AlB2N2P in I-4m2; DFT (r2SCAN); a 2.980 Å; lattice constant c 12.63 Å; calculated density 3.184 g/cm3; mean nearest-neighbour (NN) spacing 1.774 Å; shortest P–X distance (X in the first shell) 1.905 Å; longest P–neighbour distance in the first coordination sphere 1.905 Å
HfV₂Mn₃ in P4/mmm, No. 123; DFT (r2SCAN) (remark: doubtful); a 3.038 Å; lattice constant c 9.736 Å; calculated density 8.228 g/cm3; mean nearest-neighbour (NN) spacing 2.630 Å; mean Hf–neighbor distance (14 nearest neighbors) 3.005 Å